First-principles data

## TmCuGe in P63/mmc, electrons
r2SCAN+SOC results
remark: The undoped crystal's own electrons and holes change the coefficient by 10 μV/K or more up to 10²¹ per cm³ at 300 K, up to 10²¹ at 600 K and up to 10²¹ at 900 K, and the second set's often at heavier doping and lower temperature too. Those values hang on the overlap, and on giving electrons and holes the same relaxation time. r2SCAN can close a real gap. In the DFT code and without spin-orbit coupling, HSE06 gives these bands no gap
Seebeck coefficient at 900 K (doping 1e+18 per cm³): -32 μV/K
Seebeck coefficient at 900 K (doping 1e+19 per cm³): -32 μV/K
Seebeck coefficient at 900 K (doping 1e+20 per cm³): -33 μV/K
Seebeck coefficient at 900 K (doping 1e+21 per cm³): -38 μV/K